First-principles data

We ran SCAN+rVV10 on Mg2Pd2In3 (C2/m) (remark: doubtful: it includes the strain energy of another functional's geometry) and found that its formation energy is -0.51 eV/atom.